DFT results

| Formula | Symmetry | Case | Theory | Remark | Result |
|---|---|---|---|---|---|
| Sc2TiZn | P4/mmm | - | MS1 | - | DOS near EF (about ±0.2 eV) 0.890 states/eV per atom; Fermi-surface average of vF 2.320 10⁵ m/s |
| ordered Mg₀.₅Zn₀.₅Te₀.₂₅S₀.₇₅ | No. 8 | - | TPSSh | - | computed band gap 2.03 eV |
| Mg₂NiO₃ | No. 71 | - | HSE06 | - | a 2.967 angstrom; b lattice parameter 4.190 angstrom; c-axis lattice parameter 8.868 angstrom; crystal density 4.679 g/cm3; average nearest-neighbor distance 2.090 angstrom; minimum first-shell distance around Mg 2.085 angstrom |
| AuPtRuV | No. 47 | - | r2SCAN+D3(BJ)-ATM | doubtful | magnetic moment per atom 0.08 μ_B/atom |
| CdHgBe5S7 | R3m | - | PBEsol | - | K0 81 GPa |
| AuInPd₄ | No. 12 | P = 6 GPa | TM | - | volume per atom 15.3 Å^3/atom |
| magnesium orthogermanate (Mg₂GeO₄) | No. 227 | uniaxial strain ∥ [001]: +3% | r²SCAN | - | strain energy 6.199 meV atom⁻¹; stress along the uniaxial loading direction (positive for tension) 6.577 GPa |
| ordered In₀.₂₅Ga₀.₇₅Te₀.₅S₀.₅ | No. 156 | P = 6 GPa | PET-OMat-S+D3(BJ) (machine-learned potential) | without LO-TO splitting | highest optical phonon frequency at Γ 330 cm-1 |
| BaIn4GeSi2 | P4/mmm | - | PET-OMat-S (machine-learned potential) | doubtful: it relaxed to a cell whose proportions differ from the given one's by over 8% | lowest zone-centre optic mode frequency (negative when imaginary) 38.50 cm-1 |
| calcium zirconate (CaZrO₃) | No. 161 | - | rigid-ion Morse (force field) | - | second-order elastic constant C44 111.9 GPa; Voigt-Reuss-Hill Poisson ratio ν_VRH 0.295; polycrystalline longitudinal elastic wave velocity vl 8.202 km s⁻¹; polycrystalline shear wave velocity 4.424 km s⁻¹; elastic-constant Debye temperature TD 620.6 K |
| Au₃PbSr₂ | No. 166 | with the lattice vectors of Sr₂Au₃Ge | HSE06 | - | lowest zone-centre optic mode frequency (negative when imaginary) 43.30 cm-1 |
| AlCl₂CrO₂ | No. 25 | - | rVV10 | without LO-TO splitting | highest optical phonon frequency at Γ 669 cm-1 |
| AgLa₂Si | No. 225 | - | BLYP | - | DOS near EF (about ±0.2 eV) 0.976 states/eV per atom; Fermi-surface average of vF 2.485 10⁵ m/s |
| GeNbSi₃W | No. 8 | - | PBEsol | - | polycrystalline longitudinal elastic wave velocity vl 6.967 km s⁻¹; polycrystalline shear wave velocity 4.339 km s⁻¹; elastic-constant Debye temperature TD 587.0 K |
| CsCl-type AlPt | - | - | PET-OMAD-S (machine-learned potential) | - | volume per atom 14.3 Å^3/atom |
| FePdSc₂ | No. 123 | - | HSE06 | - | formation energy -0.42 eV atom⁻¹ |